Computed values

crystal & case & theory & remark & result \\
\hline
bare 4H-SiC(11$\bar{2}$0) & surface C atom (bonded to 3 Si, and to C of the adsorbate; level with the adsorbate-free surface's top heavy atom) beside reacted acetylacetone (enol) (split into C5H7O2 (on C and Si) and H (on C)), coverage 0.93 per nm² & r2SCAN on r2SCAN+rVV10 geometries & other products may be lower & Bader charge on C in the ground state -2.02 e; Bader atomic charge q(C) in the core-hole final state, hole charge counted -2.01 e \\
α-cristobalite SiO$_{2}$(101) surface with 4.9 OCH$_{3}$ groups per nm² & C atom (in CH3; bonded to 3 H, and to C of the surface) of reacted AlMe2Cl (split into CH3AlCl (on O) and C2H6 (with CH3 from the slab, with no bond to the surface)), coverage 0.61 per nm² & r2SCAN on r2SCAN+rVV10 geometries & other products may be lower & Bader charge on C in the ground state -0.01 e; Bader atomic charge q(C) in the core-hole final state, hole charge counted -1.09 e; adsorbate Bader electron gain in the core-hole state (overstates charge transfer) 0.60 \\